First-principles data

* amorphous 1:1:4 indium-gallium-zinc oxide, H atom (neighbours Zn at 1.64 Å (which has 3 O), Zn at 1.78 Å (4 O); nearest O at 2.73 and 2.73 Å) at an O vacancy holding one H (charge 0; as H on metal; the missing O was bonded to 1 Ga and 2 Zn; nearest metals Ga at 1.8 Å, Zn at 1.9 Å, Zn at 2.1 Å, Zn at 3.2 Å and Zn at 3.2 Å): LAK on r2SCAN geometries (remark: a learned potential made the glass; this form is never the stable one in HSE06) s-projected atomic spin population (PAW sphere) 0.020 electrons
* N-site vacancy defect within a 180° ferroelectric domain wall lying in the (21-30) plane of wurtzite GaN, IDB* inversion domain boundary, kinks every 2½ unit cells, wall step by motion of these kinks, defect charge +1, 1 defect per 87 Å² of wall: PBEsol on r2SCAN+rVV10 geometries (remark: not checked against measurements; uncorrected for its images' field, which can attract the wall) barrier to the wall stepping through the defect in the more favorable direction 0.697 eV, domain-wall step barrier through the defect, harder direction 0.697 eV, maximum cumulative energy rise as the domain wall passes the defect, easier direction 1.380 eV, overall energy barrier for the domain wall to pass the defect, harder direction 1.381 eV